With DFT-HSE06, we obtain for the point defect Na_{Al} in AlN (aluminum nitride) (charge 0, spin 1, about Cs symmetry, nucleus: N with 3 Al at 1.82 to 1.84 Å and 1 Na at 2.20 Å, 3.55 Å from the atom with the most spin) a ¹⁴N HFC principal value A_ii (lowest in magnitude) of 0.08 MHz, a ¹⁴N HFC principal value A_ii (second largest in magnitude) of -0.24 MHz, a largest-magnitude principal value of the ¹⁴N hyperfine tensor of 4.76 MHz and a core spin-polarisation contribution to the ¹⁴N Fermi contact term of -1.69 MHz.

With DFT-r2SCAN, we obtain for the point defect Ce_{Al} in normal spinel magnesium aluminate (remark: the spin is unsure) a number of unpaired electrons in the +1 charge state of 0.0, a number of unpaired electrons in the 0 charge state of 1, a number of unpaired electrons in the -1 charge state of 2, a μ_Ce in the PAW sphere at defect charge state q = 0 of 0.97 Bohr magnetons and a μ_Ce in the PAW sphere at defect charge state q = -1 of 1.24 Bohr magnetons.

Calculations on Si diffusion along the coincidence-site-lattice interface between Cu(111) and β-Si3N4(0001) (9:1 lattice match, 0° rotation, strains of -0.3% and -0.3% in Si3N4) with RPBE (remark: the same calculation in r2SCAN missed its lab check; an idealized interface) yield a ΔE_sub of Si relative to the most stable Si state there of 0.00 eV, a relative energy of the substitutional Si–vacancy pair on Cu sites, referenced to the most stable Si state there of 0.34 eV and a relative energy of the Si interstitial or interstitialcy, referenced to the most stable Si state there of 0.32 eV.

With DFT-r2SCAN, we obtain for a Ga atom (bonded to 4 O; 3.88 Å from the defect) at interstitial H (charge -1; as H on metal; nearest metals Ga at 1.5 Å, Ga at 2.6 Å, Ga at 2.7 Å, In at 2.8 Å and Ga at 3.1 Å) in amorphous InGaO_x (In/Ga = 1/5) (remark: not checked against measurements; a learned potential made the glass; usually not the lowest form at this charge; includes a lasting rearrangement of the glass; without the cell's charged background, about 0.2 eV higher per unit of positive charge; with the core hole its sign may differ) an initial-state Ga 1s core-level binding energy shift relative to the Ga average in the defect-free film of 0.00 eV and an initial-state Ga 1s core-level binding energy shift relative to the same atom in the defect-free structure of 0.23 eV.

Calculations on the reaction Pt(CH3)2(CO)2* → Pt(CH2)(CH3)(CO)2* + H* on Si-terminated PtSi(011) (axes b < a < c) precovered with 3.8 N(CH3)2 per nm² (A = 1.58 nm²) with rev-vdW-DF2 yield a r(C···H) of the scissile bond in the transition structure of 1.49 angstrom, a transition-state imaginary-mode wavenumber with immobile slab atoms, sign dropped of 1184 cm⁻¹, a net QTAIM charge on the adsorbate in the transition state of -1.34 e and a ΔE_ZPE‡ for the forward reaction of -0.19 eV.

Calculations on a Zn atom (bonded to 4 O; to 3 O without the defect; 3.83 Å from the defect) at interstitial H (charge +1; as a hydroxyl; nearest metals Ga at 2.3 Å, Ga at 2.4 Å, Ga at 2.6 Å, Zn at 2.6 Å and Zn at 3.0 Å) in amorphous GaZnO_x (Ga/Zn = 2/1) with LAK on r2SCAN geometries (remark: such values missed their lab check; a learned potential made the glass) yield a nuclear quadrupole coupling constant C_Q of ⁶⁷Zn of 35.3 MHz.

With DFT-HSE06, we obtain for the point defect Ni_{Ti} in anatase (titanium dioxide) (charge -1, spin 1/2, about D2d symmetry, nucleus: Ti with 6 O at 1.93 to 2.03 Å, 2.99 Å from the atom with the most spin, mean of 4 alike) a net spin within the atom's Voronoi cell of 0.002 electrons and a d-projected spin magnetization within the atom's PAW sphere of 0.003 electrons.

With HISS, we obtain for nitrogen on the oxygen site with added fluorine near the interface of a-HfO2 on a-In2O3 (d_int = 5.5 Å (in a-In2O3, from interface #1)) (remark: one site in one model; includes a wider rearrangement of the stack; an unsure charge correction; its depth differs with its charge; not checked against measurements) an E_bind of F (isolated-atom reference, positive = stable against loss of the atom), same charge +6 with and without the atom of 4.09 eV, a binding energy of F relative to a free F atom (positive if bound), Fermi level at the VBM of amorphous In2O3 of 1.80 eV and a detachment energy of fluorine as a free atom when the Fermi level lies at midgap of amorphous In2O3 of 3.28 eV.

With DFT-HSE06, we obtain for Mg_{Ga}–Ga_{As} in GaAs (gallium arsenide) (most stable geometry for each charge state) a (0/3+) transition level above the valence band of 0.03 eV, a pressure coefficient of the (+3/0) transition level relative to the valence band maximum of -21 meV/GPa and a pressure dependence of the (+3/0) level depth below E_C, d(E_C − E_T)/dP of 138 meV/GPa.

With transition-state theory on rev-vdW-DF2 on r2SCAN+rVV10 geometries, we obtain for one Si atom on free-standing graphene with a 21.8° tilt boundary of pentagons and heptagons (remark: not checked against measurements; bonds of the sheet break open; a lower site may be missing; the atom probably desorbs more easily than it passes; rough, by a factor of ten or more; no tunnelling) a decadic logarithm of the rate coefficient in s⁻¹ for surmounting the through-sheet barrier from the landing site at 25 °C of -53.3 and a decadic logarithm of the rate coefficient in s⁻¹ for surmounting the through-sheet barrier from the landing site at 400 °C of -16.9.

With rev-vdW-DF2, we obtain for the band of the symmetric N-H stretch of NH2 bonded to Si (one mode per cell) at the reacting site before the step N-HfCl3* + N2H4 → N-HfCl2(NHNH2)* + HCl (earlier: HfCl4 binds at N-H and loses Cl as HCl) on β-phase Si3N4 (0001) surface with areal densities of 6.0 NH2/nm² and 6.0 NH/nm² (simulation cell of 1.5 nm²) (remark: such values missed their lab check in r2SCAN+rVV10) a harmonic vibrational wavenumber ν̃ of 3438 cm⁻¹.

With r2SCAN on HSE06 geometries, we obtain for the point defect S_{C} in diamond (carbon) (charge +1, spin 1/2, about C3v symmetry, nucleus: C with 4 C at 1.53 to 1.55 Å, 3.9 Å from the atom with the most spin, mean of 6 alike) a net spin within the atom's Voronoi cell of 0.005 electrons.

Calculations on a free-standing 0.82 nm diameter [100] nanowire of HfSi2 in Cmcm (12 atoms per repeat, as Hf4Si8) with RPBE on rescaled r2SCAN geometries (remark: partly reconstructed from the ideal cut) yield a N(E_F) of 0.728 states/(eV atom).

Calculations on Ti–O bond cleavage in Ti(OH)F2-OTi(OH)3 (a cluster model of TiO2) by OH⁻ in aqueous solution (explicit solvation by 3 extra waters, 1 molar etchant, hydrolytic mechanism) with LC-ωPBE-D3(BJ)/SMD//B3LYP-D4 (remark: this method missed its lab check; the change with temperature is unreliable; the metal has fewer neighbors than in many solids, so may react far more easily than its film; the metal may hold too few waters; ωB97M-V's barriers on metals are below measured ones; forms with a further bridge, which can be much lower, were left out) yield a decadic logarithm of the Eyring–Polanyi rate per bond in s⁻¹ at 80 °C with etchant at 1 mol dm⁻³ of 7.3.

With r2SCAN+rVV10, we obtain for the reaction Sn(HCOO)3* + F* → Sn vacancy + SnF(HCOO)3(g) at a top Sn atom (originally bonded to 6 F) on (001) SnF4 (cell area 1.65 nm²) (remark: not checked against measurements) an energy required for desorption of the etch product of 3.81 eV.

With G0W0@ωB97X-D3(BJ)//ωB97X-D3(BJ), we obtain for gaseous AlMe(AsH3) (name: (arsine)(methyl)aluminium) (remark: not checked against measurements) a binding energy of the occupied level numbered 2 from the HOMO, degenerate sets counted once of 10.3 eV, a binding energy of the occupied level numbered 3 from the HOMO, degenerate sets counted once of 12.3 eV, a binding energy of the occupied level numbered 4 from the HOMO, degenerate sets counted once of 13.3 eV, a binding energy of the occupied level numbered 5 from the HOMO, degenerate sets counted once of 13.8 eV, a binding energy of the occupied level numbered 6 from the HOMO, degenerate sets counted once of 21.2 eV and a binding energy of the occupied level numbered 7 from the HOMO, degenerate sets counted once of 21.4 eV.

Calculations on a Cl atom (bonded to Al, and to Hf of the surface) of intact adsorbed AlMeCl2 on hydroxylated monoclinic HfO2 (-111) facet with 2.3 terminal OH and 2.3 μ-OH groups per nm² (surface coverage 0.76 nm⁻²) with r2SCAN ΔSCF on r2SCAN+rVV10 geometries (remark: its lab check passed, but had no case like this; a bond of the surface opens) yield a binding energy E_b of the chlorine 2p3/2 level with respect to the vacuum level of the surface without adsorbates (calibrated to one measured line) of 203.75 eV.

With DFT-r2SCAN, we obtain for an O atom (neighbours Ga at 1.88 Å (which has 4 O), Ga at 1.88 Å (4 O), In at 2.37 Å (5 O), In at 2.48 Å (6 O); 2.46 Å from the defect) at interstitial H (charge -1; as H on metal; nearest metals In at 1.8 Å, Ga at 2.2 Å, Zn at 2.6 Å, Zn at 2.7 Å and Ga at 2.9 Å) in amorphous InGaZnO_x (In/Ga/Zn molar ratio 5/1/6) (remark: not checked against measurements; a learned potential made the glass; usually not the lowest form at this charge; without the cell's charged background, about 0.2 eV higher per unit of positive charge; with the core hole its sign may differ) an initial-state O 1s core-level binding energy shift relative to the O average in the defect-free film of 0.55 eV and an initial-state O 1s core-level binding energy shift relative to the same atom in the defect-free structure of -0.33 eV.

Calculations on an ordered monolayer of the alcohol C12H26O (R-OH → RO* + ½ H2, R = dodecyl) on bare Au(111) substrate (4.58 molecules/nm², 1 per cell) with r2SCAN+rVV10 on rev-vdW-DF2 geometries (remark: not checked against measurements; without the herringbone reconstruction) yield a per-molecule reaction energy ΔE_r (from the uncoated surface and gaseous reactant, ΔE_r < 0 favorable) of -0.19 eV and a substrate work function before coating of 5.25 eV.

Calculations on inward transport of atomic phosphorus at the silicon-terminated (111) facet of TiSi2 in the C54 structure (axes a < b < c, 1.5 P atoms/nm², from its most stable site up to 2.15 Å deep to that 2.15 to 4.3 Å deep) with r2SCAN+rVV10 on rescaled rev-vdW-DF2 geometries (remark: not checked against measurements; the clean surface is partly reconstructed; a host atom moved far off its site; metastable, as a structure with a displaced host atom lies over 1 eV lower; the saddle leads to a state with a displaced host atom; not the effective barrier, as the route passes a lower minimum that would trap the atom) yield a saddle-point energy relative to the initial site, ZPE not included of 1.13 eV.

With DFT-r2SCAN, we obtain for Sr_{La}–F_{O} in rhombohedral perovskite LAO (charge 0, atom: O with 2 Al at 1.89 Å, 3 La at 2.57 to 2.76 Å and 1 Sr at 2.61 Å, 2.6 Å from the defect) a net Bader charge on O in the ground state of -1.57 e and a Bader charge difference Δq of O (defective minus pristine crystal) of -0.02 e.

Calculations on cyclo[C(CH2CH3)CH2CH2CHCH]* splitting into EtCpH* and H* on (100)-oriented Ir (EtCpH: 1-ethylcyclopentadiene) with rev-vdW-DF2 (remark: this method missed its lab check) yield an E_TS − E_IS, with the adsorbed reactant as initial state of 0.09 eV.

Calculations on the reaction Si-O + H2 → Si-H + H-O of one molecule with one Si-O bond in Zn2SiO4 glass (at a representative 1.6 Å Si–O bond, with the attacked Si coordinated by 4 O, and the leaving O by 1 Si and 2 Zn at 96° and 149° to that bond) with rev-vdW-DF2 on r2SCAN+rVV10 geometries (remark: not checked against measurements; a learned potential made the glass; the search is unsure in glasses with a metal) yield a pre-reactive complex energy relative to the separated reactants (free molecule and empty glass) of 0.19 eV.

Calculations on an ordered alloy with Te substituting for 1 of 16 W atoms in W (tungsten) in Im-3m, cubic (neutral W15Te supercell, space group Pm-3m, uniaxial tension along [100], transverse stresses relaxed) with RPBE (remark: not checked against measurements; earlier instabilities weren't tested) yield an ideal tensile strength (ITS, first local maximum in true stress) of 20.8 GPa, an engineering tensile strain at peak stress of 14 % and a change in ideal tensile strength relative to the pure host of -24.2 %.

With r2SCAN on HSE06 geometries, we obtain for the point defect Ti_{Mg} in MgO (magnesium oxide) (charge 0, spin 1, about C2h symmetry, nucleus: Ti with 6 O at 2.14 to 2.19 Å, part of the defect and with the most spin) a net spin within the atom's Voronoi cell of 1.665 electrons.

With DFT-r2SCAN, we obtain for an O atom (bonded to 2 In, 1 Ga and 1 Zn; to 2 In and 1 Ga without the defect; 3.29 Å from the defect) at interstitial H (charge -1; as a hydroxyl; nearest metals Ga at 2.3 Å, Ga at 2.4 Å, In at 2.5 Å, Ga at 2.6 Å and In at 2.9 Å) in amorphous In-Ga-Zn oxide (In:Ga:Zn = 1:2:1) (remark: such values missed their lab check; a learned potential made the glass; metals trap two of the electrons, and in HSE06 such forms are almost never as stable as charge +1; includes a lasting rearrangement of the glass) a nuclear quadrupole coupling constant C_Q of ¹⁷O of -3.34 MHz and a η_Q of 0.78.

Calculations on a single Al adatom at an Ni-substituted B-type step of Al(111), with every second edge atom replaced by Ni with transition-state theory on RPBE with r2SCAN+rVV10's prefactor (remark: the same calculation in r2SCAN+rVV10 missed its lab check on barriers; the adatom is metastable, as it's lower once it enters or rearranges the surface; probably depends on the cell's size; the clean slab's structure differs between functionals; the added element's arrangement is assumed) yield a step-edge exchange rate per path for adatom descent at 25 °C of 8.2e+09 s⁻¹, a step-edge exchange rate per path for adatom descent at 100 °C of 2.8e+10 s⁻¹ and a step-edge exchange rate per path for adatom descent at 250 °C of 1.1e+11 s⁻¹.

Calculations on a single O atom inserted into amorphous TaB2 (in one cell, at the highest saddle of the easiest endless path, with nearby atoms B 1.40, Ta 1.99, Ta 2.03 Å away) with DFT-r2SCAN (remark: a learned potential made the glass; no mode is imaginary here, as the unstable one also moves the host) yield a lowest of the three local vibrational mode (LVM) frequencies of O in the frozen host of 56 cm⁻¹, a ν_2 of O (fixed host, ν_1 ≤ ν_2 ≤ ν_3) of 636 cm⁻¹ and a highest of the three normal-mode frequencies of oxygen in a rigid host of 771 cm⁻¹.

With r2SCAN on r2SCAN+rVV10 geometries, we obtain for a C atom (in C4H12NO3Si; bonded to 3 H and N; one of 2 alike) of the adsorbed product of the step O-SiMe2(NMe2)* + O3 → O-SiMe(NMe2)(OOOMe)* (earlier: SiMe2(NMe2)2 binds at O-H and loses NMe2 as HNMe2) on α-cristobalite SiO2(101) with 4.9 single silanols per nm² (coverage 0.61 per nm²) (remark: the product may have lower forms) a net Bader charge of the carbon atom in the ground state of 0.31 e, a Q_Bader of C (final state, incl. core-hole charge) of -0.78 e, a Bader electrons gained by the adsorbate upon core-hole creation (overestimates the charge transfer) of 0.07 and a CLS_max − CLS_min for C 1s over like atoms (initial state) of 0.28 eV.

Calculations on the CH3CH2CH3* → CH3CHCH3* + H* step on a θ-CuAl2(101) slab with mixed Al/Cu termination with rev-vdW-DF2 (remark: not checked against measurements) yield a ΔE_rxn (species adsorbed separately) of 0.21 eV.

With B3LYP-D4/C-PCM, we obtain for the first transition state in the aqueous oxidation of the Si-P bond of SiH2(OH)-PH2 (a cluster model of phosphorus-doped silicon) by H2O2 with F⁻ (3 further explicit waters, etchant at 1 mol/L, its parts already together, multistep oxidation; at this point: Si-O forms and H transfer) a Si–P_LG distance (LG: leaving group) of 2.280 angstrom, an imaginary frequency (absolute value) of 73 cm⁻¹, a Si···O distance for the bond being formed of 2.021 angstrom and an angle between the incoming and leaving groups at the reaction center of 90 deg.

Calculations on a Ta atom (in Cl3Ta; bonded to 3 Cl, and to 3 O of the surface) of the adsorbed product of the step O-H* + O-TaCl4* → (O)2TaCl3* + HCl (earlier: TaCl5 binds at O-H and loses Cl as HCl) on amorphous Ta2O5 bearing 4.7 OH groups per square nanometer (surface coverage 0.79 nm⁻²) with HSE06 ΔSCF on r2SCAN+rVV10 geometries (remark: its lab check passed, but had no case like this; one small patch, and a learned potential made the glass; the surface is metastable, as it has a lower form; the product may have lower forms; less sure for a transition metal in a compound) yield a ΔE_B(Ta 4f7/2) relative to the substrate line of -0.49 eV.